DFT results

pseudowollastonite-type BaGeO3
functional: r²SCAN
hole effective mass at 9° from [10−1]: 10 mₑ
effective hole mass parallel to b: 15 mₑ
m_h* along [101]: 16 mₑ

C12H15N5O3 (P-1)
functional: r2SCAN+rVV10
energy above hull (E_hull): 178 meV per atom
cohesive energy of the solid: 4.82 eV/atom
crystal density: 1.49 g/cm3

BaPdCuSb2 (P4/nmm)
functional: r²SCAN
Fermi-level DOS projected onto Ba 5d orbitals (per eV per Ba atom): 0.27
Fermi-level DOS projected onto Pd 4d orbitals (per eV per Pd atom): 0.29
Fermi-level DOS projected onto Cu 3d orbitals (per eV per Cu atom): 0.16
Fermi-level DOS projected onto Sb 5s orbitals (per eV per Sb atom): 0.031
Fermi-level DOS projected onto Sb 5p orbitals (per eV per Sb atom): 0.50

La4IrGe2 (C2/m)
functional: r²SCAN
single-crystal elastic constant C46: -3.8 GPa

La2PdIn2 (C2/m)
functional: r²SCAN
mean Bader charge on lanthanum atoms: 1.40 e
mean Bader charge on palladium atoms: -1.21 e
mean Bader charge on indium atoms: -0.80 e

TlSCN (Pbcm)
functional: r²SCAN
E_f: -0.01 eV/atom
measured: formation enthalpy 6.8 kcal/mol (single crystal, 298 K)

TlPbF3 (R3c)
functional: r²SCAN
energy separation between the two highest valence bands: 0.37 eV

MoFe4Ir (F-43m)
functional: r²SCAN
unscreened plasma frequency: 3.49 eV
Fermi-surface rms average of v_F: 2.81 ×10⁵ m/s
λ × ρ_0: 12.3 ×10⁻¹⁶ Ω m²
transport spin polarisation: 6 %

Ca4Pd (I41/amd)
functional: r²SCAN
spectral reflectance R(λ) at 450 nm: 56 %
spectral reflectance R(λ) at 550 nm: 68 %
spectral reflectance R(λ) at 633 nm: 75 %
spectral reflectance R(λ) at 650 nm: 76 %

PuBr3-type AmBr3
functional: r2SCAN+rVV10
volume per atom: 29.5 Å^3/atom

Sr2Ca6Mn8O23 (Pmm2)
functional: r2SCAN+U
closest Mn–O contact distance: 1.83 angstrom
closest Ca–O contact distance: 2.39 angstrom
closest Sr–O contact distance: 2.47 angstrom

SrFe2O4 (P2_1/m)
functional: r2SCAN+U
total magnetic moment per atom: 0.00 Bohr magnetons per atom